Computed values

WSeTe (space group P3m1), V substituting for W (site 1 of 4), 1 in 12 by PBE+D3(BJ) -> ΔE<sub>sub</sub> -0.4 eV
CuAu-ordered In<sub>0.5</sub>Ga<sub>0.5</sub>Sb, Sb<sub>Ga</sub>[0] defect, 32-atom cell by PBE0 -> net spin magnetisation per cell 0.000 Bohr magnetons, maximum local spin moment 0.000 Bohr magnetons
monoclinic ordered In<sub>0.25</sub>Ga<sub>0.75</sub>P (010) (space group Cm, monoclinic), 3.9 Å film by PBE0@PBE -> EA 3.1 eV
Ru2Cu3Al5 (space group C2/m), (100) surface, 6.1 Å film by PBEsol -> electron work function 4.6 eV